First-principles data

Task: estimate the r2SCAN result for the (100) surface of Heusler Rh2MnGe (Fm-3m) (ending in half a plane of MnGe over 2 Rh).
Answer: vacuum work function 3.98 eV

Task: estimate the r2SCAN result for the Ca<sub>Zr</sub>–Ta<sub>Zr</sub> center in monoclinic ZrO<sub>2</sub> (No. 14).
Answer: lowest energy found at a separation of 4.56 Å relative to the nearest-neighbor pair (charge state -1) 0.23 eV

Q: What does r2SCAN+rVV10 give for NbBi (Pmma)?
A: The N(E<sub>F</sub>) with SOC is 0.59 per eV per atom.

Q: What does r2SCAN+rVV10 with HSE06 band edges give for the point defect V<sub>Se</sub> in La<sub>10</sub>Se<sub>19</sub> (No. 86) (Wyckoff position 8g (0.07, 0.61, 0.75)) (remark: further charges may be stable)?
A: The E<sub>ZPL</sub> (electron capture, initial charge +2) is 0.59 eV, the relaxation energy for electron capture in charge state +2 is 0.69 eV, the average phonon energy for electron capture in charge state +2 is 8 meV, the Huang–Rhys factor (lower bound) for electron capture in the +2 charge state is 84.0 and the classical NMP barrier (e⁻ capture, initial charge state +2) is 0.00 eV.